Simulation summary

r2SCAN with spin–orbit coupling predicts that positive charge carriers (holes) in antiperovskite Ca<sub>3</sub>SnO (Pm-3m, No. 221) (remark: The undoped crystal's own electrons and holes change the coefficient by 10 μV/K or more up to 10¹⁸ per cm³ at 300 K, up to 10¹⁹ at 600 K and up to 10¹⁹ at 900 K, and the second set's often at heavier doping and lower temperature too. Those values hang on the gap, and on giving electrons and holes the same relaxation time. r2SCAN usually makes a gap too narrow. HSE06 gives these bands a gap of 0.23 eV) has a thermopower at 900 K for a doping level of 1e+18 cm⁻³ of 9 μV K⁻¹, a thermopower at 900 K for a doping level of 1e+19 cm⁻³ of 61 μV K⁻¹ and a thermopower at 900 K for a doping level of 1e+20 cm⁻³ of 126 μV K⁻¹.

DFT-r2SCAN predicts that Sr<sub>3</sub>RuO<sub>6</sub> (R-3, No. 148) (T = 600 K) has a lattice contribution to the thermal conductivity along a within one grain of size 100 nm of 2.1 W m⁻¹ K⁻¹, a lattice thermal conductivity along the b axis within a single 100 nm grain of 2.1 W m⁻¹ K⁻¹ and a κ<sub>L</sub> along c in a single 100 nm grain of 1.7 W m⁻¹ K⁻¹.

DFT-r2SCAN gives silver metaborate (I-42d, No. 122) an E_above_hull of 133 meV/atom, a cohesive energy (E<sub>coh</sub>) of 5.24 eV/atom and a density of 6.79 g/cm³.

HSE06 with spin–orbit coupling gives electrons in the conduction band of Mg<sub>2</sub>SnSiN<sub>4</sub> (I-42m, No. 121) a thermopower at 300 K for a doping level of 1e+18 cm⁻³ of -323 μV K⁻¹, a thermopower at 300 K for a doping level of 1e+19 cm⁻³ of -144 μV K⁻¹ and a thermopower at 300 K for a doping level of 1e+20 cm⁻³ of -39 μV K⁻¹.